DFT results

According to PBEsol+D3(BJ), SrN₆ (P2₁/m, no. 11) (+1% uniaxial strain along [100]) has a computed lowest direct bandgap of 3.831 eV. According to DFT (r2SCAN), Pt (platinum) (R-3m, no. 166) has a lattice parameter a of 2.748 angstrom, a length of lattice vector c of 21.15 angstrom, a density of 21.08 g/cm^3 and an average nearest-neighbor distance ⟨dNN⟩ of 2.748 angstrom. In experiments on Pt (Fm-3m), the density is 21.45 g/cm³ (pure). According to PET-OMat-S (machine-learned potential), In₂CuAu₂Co (P3m1, no. 156) has an elastic stiffness coefficient c11 of 141.3 GPa, an elastic stiffness coefficient c12 of 87.40 GPa, an elastic stiffness coefficient c13 of 75.72 GPa, an elastic stiffness coefficient c33 of 111.3 GPa and an elastic stiffness coefficient c44 of 14.59 GPa. According to DFT (PBEsol), Sn₈S₄SeTe₃ (C2/m, no. 12) (+1% uniaxial strain along [001]) has a computed band gap of 0.00 eV. According to rev-vdW-DF2, SnSi₂O₆ (C222, no. 21) (+2.4% biaxial strain in the (001) plane, other dimensions held) has a CBM effective mass of 0.58 m_e. At the optPBE-vdW level, AgMg₂SrSi (I4mm, no. 107) shows a computed band gap of 0.00 eV. According to vdW-DF2, Cu₇Ni₃ (C2/m, no. 12) (+3% biaxial strain in the (010) plane) has a DOS within ~0.2 eV of EF of 0.586 states/eV per atom. According to MS-B86bl, Ag₃Pt₄Cu (P3m1, no. 156) has a computed band gap of 0.00 eV. At the hybrid DFT (HSE06) level, Bi₂SnZr₆ (P-62m, no. 189) (remark: without LO-TO splitting) shows a maximum zone-center phonon frequency (no LO-TO splitting) of 256 cm⁻¹. According to r2SCANh, Zn₃MgS₂Te₂ (R3m, no. 160) (on the lattice of CdZn3S2Te2) has a computed band gap of 1.48 eV. According to DFT (PBEsol), 6H-zinc sulfide has a hole effective mass (harmonic mean over directions) of 0.389 m_e. Experiment gives ZnS (phase not stated) a hole mass of 0.57 m_e (weighted average). At the DFT (PBEsol) level, Cu₃W₄YO₁₂ (Im-3, no. 204) shows a ΔEf of -1.71 eV atom⁻¹. According to r2SCAN+D3(BJ), Kr (krypton) (P6₃/mmc, no. 194) has an energy relative to the face-centred cubic (fcc) structure of 0.00 meV/atom. At the r2SCAN+rVV10 level, Al₃Co₄W (I4/mmm, no. 139) shows a magnetic moment of 0.38 Bohr magnetons per atom. At the TASK level, AgBC₄N₄ (silver tetracyanoborate) (P-43m, no. 215) (at 3 GPa) (remark: doubtful) shows a hole effective mass (harmonic mean over directions) of 4.002 m_e. According to HSE03, Ga₅Ir₂ (C2/c, no. 15) (-2% uniaxial strain along [010]) has a DOS within ~0.4 eV of EF of 0.146 states/eV per atom, an energy relative to the unstrained structure of 4.005 meV/atom and a longitudinal stress in uniaxial tension (+) or compression (−) of -3.965 GPa.